1. Si(111), with one OH on each top Si atom, after replacing 2.6 OH per nm² by Cl, 1.15 nm² cell: r²SCAN+rVV10 (remark: from a provisional projection) average back-bond ICOHP to Si before surface modification (bonds that stay intact, surface Si that receives 1 added Cl) -5.62 eV, bond-averaged ICOHP for intact back bonds from surface Si with 1 added Cl to neighboring Si, after modification -5.58 eV
2. 4H-SiC(11-20) dosed from the pristine state to 0.9 adsorbed HBr per nm², periodic surface cell, 1.07 nm² in area: r²SCAN+rVV10 (remark: from a provisional projection) ⟨ICOHP⟩ of intact C–Si back bonds, before modification, surface C sites taking up 1 added H -8.53 eV, avg. ICOHP (C–Si back bonds, intact), after modification, surface C bound to 1 added H -7.25 eV